Computed values

[r2SCAN meta-GGA] Cu4 In2 Sc1 Ti1 (P4/mmm, tetragonal): average DOS within approximately ±0.2 eV of the Fermi level = 0.296 states/eV per atom
[WC] Li1 Na2 Rb1 S2 (P4mm, tetragonal) (remark: doubtful): directional harmonic mean hole mass ⟨1/m_h*⟩⁻¹ = 0.873 m0